Formula; Symmetry; Case; Method; Strain energy Es [meV/atom]; ⟨σ∥⟩ (tension positive) [GPa]
MgCd2S2Te; P3m1; +3% biaxial strain parallel to (0001); LDA; 12.78; 2.687